First-principles data

Task: estimate the r2SCAN+rVV10 result for the band of the antisymmetric C-H stretch of CH3 bonded to N (the lower in wavenumber of 2 such; 2 modes per cell) at the reacting site after the step SiMe2(NMe2)2 → SiMe2(NMe2)* + NMe2* on bare (0001) surface of α-Al₂O₃ (1.4 nm² surface cell) (remark: such values missed their lab check in r2SCAN+rVV10; other bonds also changed, which the equation doesn't show; the product may have lower forms).
Answer: intensity-weighted ⟨ν̃_harm⟩ 3074 1/cm, anharmonic frequency (Morse estimate) 2944 1/cm and harmonic freq. (deuterated, H → D) 2280 1/cm

Task: estimate the rev-vdW-DF2 result for the band of the Si-O stretch of OH bonded to In and Si (one mode per cell) at the reacting site after the step O-SiMe3* + InMe3 → O-InMe2* + SiMe4 (earlier: SiMe3(NMe2) binds at O-H and loses NMe2 as HNMe2) on α-cristobalite SiO₂(101) slab bearing 4.9 single silanols (≡Si-OH) per square nanometer of surface (1.6 nm² surface cell) (remark: such values missed their lab check in r2SCAN+rVV10; the product may have lower forms).
Answer: harmonic frequency 831 1/cm

Task: estimate the rev-vdW-DF2 result for the band of the antisymmetric deformation of SiH3 bonded to C (2 modes per cell) at the reacting site after the step Si2H6(g) → SiH3* + SiH3* (at the two atoms of one dimer (bare Si and bare C)) on Si(001)-(2×1):H surface (termination intact outside the sites involved) (2.4 nm² surface cell) (remark: the product may have lower forms).
Answer: intensity-weighted ⟨ν̃_harm⟩ 909 1/cm

Q: What does GGA-PBEsol give for the band of the symmetric N-H stretch of hydrogen-bonded NH2 bonded to Ru and Si (one mode per cell) at the reacting site after the step Ru(dmbd)(CO)3 → Ru(dmbd)(CO)2* + CO (dmbd = 2,3-dimethylbutadiene) on β-Si₃N₄(0001) with 6.0 NH₂/nm² and 6.0 NH/nm² (1.5 nm² surface cell) (remark: such values missed their lab check in r2SCAN+rVV10; the product may have lower forms)?
A: The harmonic frequency is 3224 1/cm.

Q: What does r2SCAN+rVV10 give for the band of the bend of OH bonded to Ga and In (one mode per cell) at the reacting site before the step O-H* + TiCl4 → O-TiCl3* + HCl on amorphous InGaZnO₄ slab bearing 6.9 OH per square nanometer of surface (1.2 nm² surface cell) (remark: such values missed their lab check in r2SCAN+rVV10; one small patch, and a learned potential made the glass)?
A: The harmonic frequency is 947 1/cm and the harmonic freq. (deuterated, H → D) is 714 1/cm.

Q: What does RPBE at r2SCAN's lattice give for the S_O–Ti_Hf pair in monoclinic HfO₂ (P2₁/c) (charge +4, at a 3-fold site of O, C1 symmetry, local vibrational mode: the highest of 2, mainly a stretch of O-S) (remark: its lab check passed, but had no case like this)?
A: The harmonic vibrational frequency is 905 1/cm.

Task: estimate the r2SCAN+rVV10 result for the band of the skeletal bend at N bonded to two Ag and two C (mixed with the rock of CH3 bonded to N; one mode per cell) at the reacting site after the step SiMe3(NMe2) → SiMe3* + NMe2* on bare Ag(111) (1.2 nm² cell) (remark: such values missed their lab check in r2SCAN+rVV10; the product may have lower forms).
Answer: harmonic frequency 479 1/cm and harmonic freq. (deuterated, H → D) 401 1/cm

Q: What does r2SCAN+rVV10 give for the band of the symmetric N-H stretch of NH2 bonded to two Ru (one mode per cell) at the reacting site before the step NH2* → NH* + H* (earlier: NH2 is adsorbed alone) on pristine Ru(0001) slab (1.0 nm² surface cell) (remark: such values missed their lab check in r2SCAN+rVV10)?
A: The harmonic frequency is 3406 1/cm, the anharmonic frequency (Morse estimate) is 3237 1/cm and the harmonic freq. (deuterated, H → D) is 2460 1/cm.

Q: What does rev-vdW-DF2 give for the band of the Mo-C stretch of CH3 bonded to Mo and Si (mixed with the skeletal bend at Si bonded to three C and three Mo; one mode per cell) at the reacting site after the step SiHMe3 → SiMe3* + H* on pristine Mo(110) slab (1.1 nm² surface cell) (remark: such values missed their lab check in r2SCAN+rVV10; the product may have lower forms)?
A: The harmonic frequency is 325 1/cm.

Task: estimate the rev-vdW-DF2 result for the band of the rock of CH3 bonded to N (mixed with the umbrella of CH3 bonded to Si; the higher in wavenumber of 2 such; one mode per cell) at the reacting site after the step SiMe3(NMe2) → SiMe3* + NMe2* on bare (110) facet of GaAs (1.4 nm² surface cell) (remark: the product may have lower forms).
Answer: harmonic frequency 1226 1/cm

Task: estimate the r²SCAN result for the point defect Na_Ga in GaN (charge 0, Cs but nearly C3v symmetry, local vibrational mode: the 4th highest of 4, mostly of atoms other than the defect's Na, in a phonon gap) (remark: its lab check passed, but had no case like this; a nearby empty level may soften the modes too much).
Answer: harmonic vibrational frequency 464 1/cm

Q: What does rev-vdW-DF2 give for the band of the C-H stretch of CH2 bonded to C and N (the lower in wavenumber of 2 such; one mode per cell) at the reacting site after the step Hf(NEtMe)4 → Hf(NEtMe)3* + NEtMe* on clean Ge(100)-p(2×2) with buckled dimers (1.3 nm² surface cell) (remark: the product may have lower forms)?
A: The harmonic frequency is 2827 1/cm.

Q: What does rev-vdW-DF2 give for the band of the symmetric C-H stretch of CH3 bonded to Ir (one mode per cell) at the reacting site before the step Me* + H* → CH4 (earlier: CH4 dissociates at a bond to H) on bare Ir(111) (1.0 nm² cell) (remark: such values missed their lab check in r2SCAN+rVV10)?
A: The harmonic frequency is 2930 1/cm.

Task: estimate the r2SCAN+rVV10 result for the band of the rock of CH3 bonded to Si (the highest in wavenumber of 3 such; 3 modes per cell) at the reacting site after the step SiMe3(NMe2) → SiMe3* + NMe2* on W(110), with half a layer of O in threefold hollows (2×1) (1.1 nm² cell) (remark: such values missed their lab check in r2SCAN+rVV10; the product may have lower forms).
Answer: intensity-weighted ⟨ν̃_harm⟩ 844 1/cm and harmonic freq. (deuterated, H → D) 703 1/cm